Within OFR2, Cr_Ni (site 2 of 2) in alpha-NiMoO4 (1-in-4 replacement) is found to have a net spin moment of the cell of 8 μB and a largest spin moment on one atom of 2.614 μB.

A 2D sheet of monoclinic ordered Hf0.25Zr0.75S2 [No. 10] (thickness 1 layer) was studied in rVV10, where its ionization potential equals 6.58 eV.

Neutral B_i in tetragonal ScPt6Al [No. 123] (32 atoms/cell) was studied in optB88-vdW, where its density of states within about 0.4 eV of the Fermi level equals 0.482 states/eV per atom.

Within DFT (r2SCAN), Zr3Hf2TiPd6 [Cmmm] is found to have a mean distance from Hf to its 8 nearest neighbours of 2.761 Å.

Sr_Mg in post-perovskite MgGeO3 [No. 63] (1-in-6 replacement) was studied in LAK (remark: doubtful: it includes the strain energy of another functional's geometry), where its substitution energy equals 0.92 eV.

Within DFT (r2SCAN), tetragonal TaNi2Al5 (100) [No. 139] (5.9 Å thin film) is found to have a density of states within about 0.2 eV of the Fermi level of 0.391 states/eV per atom.

Within TASK, Pt_Ru (site 1 of 4) in trigonal Ru4Rh [No. 164] (4.17% Pt doping) is found to have a density of states within about 0.4 eV of the Fermi level of 0.895 states/eV per atom.

Within DFT-PBEsol, Ni_Co in tetragonal YCoGa5 [No. 123] (1-in-4 replacement) is found to have a density of states within about 0.4 eV of the Fermi level of 0.358 states/eV per atom.

tetragonal K4Li3AgSe4 [No. 121] was studied in DFT-PBEsol, where its density equals 3.434 g/cm³, its mean distance to the nearest neighbour equals 2.859 Å, its lattice constant a equals 6.290 Å, its lattice constant c equals 14.69 Å, its mean distance from Ag to its 4 nearest neighbours equals 2.712 Å and its mean distance from Li to its 4 nearest neighbours equals 2.646 Å.

Within DFT (r2SCAN), orthorhombic SrAu2SnSe4 (010) [No. 23] (15.8 Å thin film) is found to have a surface energy of 0.34 J/m².

Ga2AlAs3 [P31m] was studied in GAM, where its mean electron mass equals 0.07 electron masses.

Within HSEsol, tetragonal FeCoPt (110) [No. 107] (7.6 Å thin film) is found to have a density of states within about 0.2 eV of the Fermi level of 0.338 states/eV per atom, a spin polarisation near the Fermi level of -42.50 % and a largest spin moment on one atom of 3.485 μB.